Computed values

crystal	space group	system	functional	result
NiSeS(001) slab	P2_13, #198	11.3-Å-thick slab	r²SCAN+rVV10	density of states within about 0.2 eV of the Fermi level 0.646 states/eV per atom
CaCuBN	P4/nmm, #129	Pb_Ca center, substitution level 1/8	DFT-r2SCAN	density of states within about 0.4 eV of the Fermi level 0.253 states/eV per atom
VTeI	P2_1/m, #11	isolated sheet, 1 ML	PET-OMat-S+D3(BJ) (machine-learned potential)	energy of formation -0.40 eV per atom
MoRh2Al	P4/mmm, #123	O_i^{0} center, supercell size: 32 atoms, reference: pure elements	DFT-PBEsol	defect formation energy 0.69 eV